MnCoNi6 (space group Pmm2) (+2% uniaxial strain along [010], other dimensions held) was studied in MEAM (force field), where its E_strain equals 4.014 meV per atom and its σ_uniaxial (tensile > 0) equals 5.562 GPa.